Calculated properties

compound; symmetry; case; theory; result
WTmC2; Pnma, orthorhombic; -; r2SCAN meta-GGA; "density 12.43 g/cm3; energy relative to competing phases -6 meV/atom; electronic density of states at the Fermi level N(EF) 0.28 per eV per atom"
manganese selenite; Pnma, orthorhombic; -; r2SCAN meta-GGA; "density 4.91 g/cm3; energy relative to competing phases 112 meV/atom; cohesive energy of the solid 4.19 eV per atom"
ordered BaZn2Sn0.5Si1.5; P4mm, tetragonal; -; r2SCAN meta-GGA; "density 5.64 g/cm3; energy relative to competing phases 22 meV/atom; cohesive energy of the solid 3.07 eV per atom; electronic density of states at the Fermi level N(EF) 0.16 per eV per atom"
YIr4B4; P42/n; -; r2SCAN meta-GGA; "density 13.07 g/cm3; energy relative to competing phases -16 meV/atom; cohesive energy of the solid 7.00 eV per atom; electronic density of states at the Fermi level N(EF) 0.24 per eV per atom"
yellow-phase rubidium tin iodide; -; -; r²SCAN+rVV10; "density 4.71 g/cm3; energy relative to competing phases -15 meV/atom; cohesive energy of the solid 2.76 eV per atom"
TiNbC; P3m1; no spin; r2SCAN meta-GGA; "density 6.25 g/cm3; cohesive energy of the solid 6.87 eV per atom; electronic density of states at the Fermi level N(EF) 1.089 per eV per atom"
GaBF4; I-42m, tetragonal; -; r²SCAN+rVV10; "density 2.92 g/cm3; energy relative to competing phases 43 meV/atom; cohesive energy of the solid 4.73 eV per atom"
Ba4Rh; Cmmm; -; r²SCAN+rVV10; "density 4.28 g/cm3; energy relative to competing phases 5 meV/atom; cohesive energy of the solid 3.12 eV per atom; electronic density of states at the Fermi level N(EF) 0.76 per eV per atom"
Bi8Ge7MoTe20; Cm, monoclinic; -; r²SCAN+rVV10; "density 7.19 g/cm3; energy relative to competing phases 81 meV/atom; cohesive energy of the solid 3.04 eV per atom; electronic density of states at the Fermi level N(EF) 0.30 per eV per atom"
CdYRbS3; Cmcm, orthorhombic; -; r²SCAN+rVV10; "density 3.97 g/cm3; energy relative to competing phases 47 meV/atom; cohesive energy of the solid 4.29 eV per atom"
Zn4Ni; I4/m, tetragonal; -; r2SCAN meta-GGA; "density 8.26 g/cm3; energy relative to competing phases 47 meV/atom; cohesive energy of the solid 2.23 eV per atom; electronic density of states at the Fermi level N(EF) 0.23 per eV per atom"
Ti2As; I4/mmm, tetragonal; -; r2SCAN meta-GGA; "density 5.94 g/cm3; energy relative to competing phases 5 meV/atom; cohesive energy of the solid 5.01 eV per atom; electronic density of states at the Fermi level N(EF) 0.60 per eV per atom"
TaTiN; Pmn2_1, orthorhombic; -; DFT (PBEsol); "density 10.76 g/cm3; energy relative to competing phases 36 meV/atom; electronic density of states at the Fermi level N(EF) 0.30 per eV per atom"
perovskite TiYO3; -; -; r2SCAN meta-GGA; "density 5.33 g/cm3; energy relative to competing phases 22 meV/atom; cohesive energy of the solid 7.00 eV per atom"
SnCaSe2; I4_1/amd, tetragonal; -; r²SCAN+rVV10; "density 4.95 g/cm3; energy relative to competing phases 40 meV/atom; cohesive energy of the solid 4.14 eV per atom"
ZrSc16Ge15O56; R-3m, rhombohedral; -; r2SCAN meta-GGA; "density 5.17 g/cm3; energy relative to competing phases 24 meV/atom; cohesive energy of the solid 6.08 eV per atom"
hexagonal strontium nickelate; -; -; r²SCAN+U+rVV10; "density 5.52 g/cm3; energy relative to competing phases 15 meV/atom"
La4Sb3; I-43d, cubic; -; r2SCAN meta-GGA; "density 6.65 g/cm3; energy relative to competing phases 8 meV/atom; cohesive energy of the solid 4.67 eV per atom; electronic density of states at the Fermi level N(EF) 1.18 per eV per atom"
InHg3Mg4; Pmmm, orthorhombic; -; r2SCAN meta-GGA; "density 8.06 g/cm3; energy relative to competing phases 14 meV/atom; cohesive energy of the solid 1.52 eV per atom; electronic density of states at the Fermi level N(EF) 0.32 per eV per atom"
BiSm2O2; I4/mmm, tetragonal; -; r²SCAN+rVV10; "density 8.50 g/cm3; energy relative to competing phases -99 meV/atom; electronic density of states at the Fermi level N(EF) 0.13 per eV per atom"
Ru2MgY3; P4/mmm, tetragonal; -; r2SCAN meta-GGA; "density 6.04 g/cm3; energy relative to competing phases -4 meV/atom; cohesive energy of the solid 4.75 eV per atom; electronic density of states at the Fermi level N(EF) 0.59 per eV per atom"
Mn16O31N; Fmm2, orthorhombic; -; r²SCAN+U; "density 5.19 g/cm3; energy relative to competing phases 58 meV/atom"
In5TlSe7; P2_1/m, monoclinic; -; r²SCAN+rVV10; "density 6.54 g/cm3; energy relative to competing phases -11 meV/atom; cohesive energy of the solid 3.33 eV per atom"
Pd18Si9F; P3, trigonal; treated as non-magnetic; r2SCAN meta-GGA; "density 9.19 g/cm3; cohesive energy of the solid 4.87 eV per atom; electronic density of states at the Fermi level N(EF) 0.289 per eV per atom"